Computed values

Compound	Space group	Method	Result
orthorhombic TlBa<sub>2</sub>InO<sub>5</sub>	#46	r2SCAN	modulus of elasticity in shear 40 GPa; tensile modulus 106 GPa
monoclinic Bi<sub>5</sub>Ga<sub>2</sub>O<sub>12</sub>	#12	r2SCAN	volume per atom 13.5 A^3/atom